Calculated properties

orthorhombic ZnGeO$_{3}$ (zinc metagermanate) (Amm2) was studied in rigid-ion Morse (force field), where its lowest optical phonon at the zone centre (negative if imaginary) equals 50.71 cm⁻¹.
Cd2Si2Bi3Sb (C2) was studied in SevenNet-l3i5 (machine-learned potential), where its volume equals 34.5 Å³/atom.
Within r2SCAN+SOC, tetragonal ZnPt$_{2}$Sc$_{3}$ (P4/mmm) is found to have a calculated band gap of 0.00 eV.
Within PET-OMAD-S (machine-learned potential), TiNb2Mo3 (P4/mmm) is found to have an elastic constant C44 of 24.91 GPa, a Poisson's ratio (Hill average) of 0.401, a longitudinal speed of sound in a polycrystal of 5.125 km/s, a transverse speed of sound in a polycrystal of 2.084 km/s and an elastic Debye temperature of 278.9 K.
Within PET-OMat-S (machine-learned potential), monoclinic SnInAg$_{10}$ (C2/m) is found to have a bulk modulus of 78 GPa.
Within DFT (r2SCAN), orthorhombic SnPtSe (Pca2$_{1}$) is found to have a formation energy of -0.64 eV/atom.
Within hybrid DFT (HSE06), orthorhombic Al$_{2}$Ga$_{2}$N$_{3}$As (Cmm2) (lattice parameters set to Ga$_{2}$Al$_{2}$N$_{3}$P values) is found to have a calculated smallest direct gap of 0.397 eV.
tetragonal MgSr$_{2}$Ba (P4/mmm) was studied in OFR2, where its formation energy equals -0.01 eV/atom.
cubic RuTiLiAs (F-43m) was studied in DFT (r2SCAN), where its volume equals 13.5 Å³/atom.
Within PET-OMat-S (machine-learned potential), orthorhombic ZnAg$_{2}$GeS$_{2}$Te$_{2}$ (Fmm2) is found to have a lowest optical phonon at the zone centre (negative if imaginary) of 36.76 cm⁻¹.
Within DFT (r2SCAN), tetragonal InBaSr$_{2}$ (P4mm) is found to have a formation energy of -0.29 eV/atom.
monoclinic PtBaAs$_{2}$ (P2/m) was studied in MS2, where its formation energy equals -0.87 eV/atom.
Within MS-B86bl, cubic Co$_{4}$Ag$_{3}$Si$_{4}$ (I-43m) is found to have a formation energy of -0.01 eV/atom.
LuInTa2O8 (Cm) was studied in DFT-PBEsol (remark: doubtful), where its mean electron effective mass equals 0.82 m_e.
Ta3NbCr2 (P4/mmm) (on the lattice of Ta3NbMo2) was studied in HISS, where its calculated band gap equals 0.00 eV.
Within r2SCAN+rVV10, monoclinic MgGeP$_{2}$O$_{8}$ (C2/m) is found to have a formation energy of -2.44 eV/atom.
Within B1WC, Mg3SnTe4 (I-42m) is found to have a volume of 35.7 Å³/atom.
Within revTPSS, InSb (indium monoantimonide) is found to have a calculated band gap of 0.00 eV. Experiment gives InSb (F-43m) a band gap of 0.17 eV (sphalerite, 300 K, direct).
KIrS2 (R-3m) was studied in PET-MAD-S 1.6+D3(BJ) (machine-learned potential), where its bulk modulus equals 72 GPa.
CuIn2SnBi (P3m1) was studied in DFT-PBEsol, where its density of states within about 0.2 eV of the Fermi level equals 0.521 states/eV per atom.
K2ScBiTe4 (P2/m) was studied in hybrid DFT (HSE06), where its calculated band gap equals 2.13 eV.
trigonal MgKPCl$_{6}$ (P312) ((10-10) biaxial strain, ε$_{∥}$ = +3.6%, ε$_{⊥}$ = 0) was studied in DFT (LDA), where its energy relative to the unstrained cell equals 9.220 meV/atom and its mean in-plane stress, positive in tension equals 1.460 GPa.
Within hybrid DFT (HSE06), Ga3SeS (P2/m) is found to have a volume of 20.7 Å³/atom.
Within DFT-PBEsol, orthorhombic Al$_{2}$GaP$_{3}$ (Immm) (lattice parameters set to GaAl$_{2}$As$_{3}$ values) (remark: without LO-TO splitting) is found to have a highest zone-center phonon frequency of 219 cm-1.